Computed values

Calculations on dissociation of adsorbed Si2H6 into 2 adsorbed SiH3 on Mo(111) with RPBE//rev-vdW-DF2 (remark: not checked against measurements) yield a ΔE_rxn (species adsorbed separately) of -3.19 eV.
Calculations on CH3C(CH)CHC(C)CH2* → CH3C(C)CHC(C)CH2* + H* on Ru(10-15) with optB88-vdW//rev-vdW-DF2 (remark: not checked against measurements) yield a ΔE_rxn (species adsorbed separately) of -0.85 eV.
With optB88-vdW//r2SCAN+rVV10, we obtain for the reaction aniline → NHPh* + H* (by N-H scission, opening one of the surface's Si-O bonds) on (101) surface of α-cristobalite SiO2 with 4.9 single Si-OH groups per nm² (1.63 nm² periodic slab model) (remark: not checked against measurements) an energy change of reaction from isolated reactants to adsorbed products of 0.69 eV.
Calculations on cyclo[C(CH2CH3)CH2CH2CH2CH2]* + * → cyclo[C(CH2CH3)CH2CH2CH2CH]* + H* over Rh(111) with rev-vdW-DF2 (remark: not checked against measurements) yield a ΔE_rxn (species adsorbed separately) of -0.52 eV.